UNi4In in F-43m, #216, Pb substituting for In, 1 of 4 replaced; DFT-r2SCAN (remark: doubtful: it includes the strain energy of another functional's geometry); substitution energy E_sub 0.33 eV
scheelite-type barium tungstate, Ce substituting for Ba, 1 of 4 replaced; DFT-r2SCAN; net spin magnetisation per cell 2 μB; largest atomic spin magnetic moment 1.075 μB
Cd2HgSe2Te in P3m1, #156, (11-20)-oriented surface, thickness t = 4.4 Å; r2SCAN+D3(BJ); calculated VBM–CBM gap 2.02 eV
LuCuPbSe3 in Cmcm, #63; DFT-r2SCAN; unit cell dimension a 4.015 angstrom; b lattice parameter 13.50 angstrom; length of lattice vector c 10.42 angstrom